{"compound": "W_Ga with added H near the a-HfO2/a-InGa3Zn2O8 interface", "system": "1.5 Å deep in a-InGa3Zn2O8, measured from interface 1", "method": "r²SCAN", "remark": "one site in one model; includes a wider rearrangement of the stack; binding against interstitial H probably comes from the glass's unlike sites, not an attraction; not checked against measurements", "binding energy (positive if bound) relative to interstitial H 4.9 Å into the amorphous InGa3Zn2O8 (Fermi level at mid-gap of amorphous InGa3Zn2O8) [eV]": 0.88}